First-principles data

At the PBEsol level, orthorhombic LaMg (Cmcm, no. 63) (in the LaIn lattice) shows a density of states within about 0.2 eV of the Fermi level of 2.102 states/eV per atom, a mean Fermi velocity of 1.988 10⁵ m/s, a Drude plasma energy (mean over directions) of 3.111 eV and a resistivity times mean free path, ρλ (mean over directions) of 12.50 10⁻¹⁶ Ω m².

According to MACE-MPA-0 (machine-learned potential), Au2In (I4/mmm) has an elastic constant C44 of 16.27 GPa, a Poisson's ratio (Hill average) of 0.417, a longitudinal speed of sound in a polycrystal of 2.832 km/s, a transverse speed of sound in a polycrystal of 1.066 km/s and an elastic Debye temperature of 132.7 K.